DFT results

With r2SCAN, we obtain for Zr4C2AsS [P-6m2] an imaginary part of the interband dielectric function at 3 eV of 13 and an imaginary part of the interband dielectric function at 5 eV of 9.5.